ordered Hg₀.₅Zn₀.₅S in P2, #3, -2.4% uniaxial strain along [001]
functional: DFT (PBEsol)
reciprocal of the direction-averaged inverse hole effective mass: 0.763 m_0
strain energy E_s: 2.516 meV per atom
uniaxial stress σ (positive in tension): -1.624 GPa

YVS₆ (yttrium vanadium sulfide), atomically thin sheet, +1.2% biaxial strain in its plane
functional: DFT-LDA
remark: doubtful
work function: 6.04 eV

MoCrC₂Se₂ in P2/m, #10
functional: DFT-LDA
DOS within ~0.2 eV of E_F: 0.490 states/eV per atom

intermetallic Cu₂NiSn in Pm, #6
functional: DFT (PBE)
DOS within ~0.2 eV of E_F: 0.444 states/eV per atom